{"compound": "interstitial O near the interface of amorphous SiO2 on amorphous InGaZnO4", "system": "1.8 Å into the amorphous InGaZnO4 from interface 1, bonded to 1 In + 1 Si + 1 Zn at charge +2, bonded to 1 In + 1 Si + 1 Zn at charge -2", "method": "HSE06 hybrid DFT", "remark": "one site in one model; the defect moves or rebonds away from this site; not converged with the cell's size; its depth differs with its charge; this method missed its lab check; includes rebonding", "vertical defect level above the valence band edge of amorphous InGaZnO4, charge state +2 to +1 [eV]": 3.01, "Franck-Condon shift in the final state of the +2 → +1 charge transition [eV]": 2.04, "vertical defect level above the valence band edge of amorphous InGaZnO4, charge state +1 to +2 [eV]": -0.12, "Franck-Condon shift in the final state of the +1 → +2 charge transition [eV]": 1.09, "ΔQ = (Σ m_i ΔR_i²)^½ between charge states +2 and +1 [amu^½ Å]": 7.2}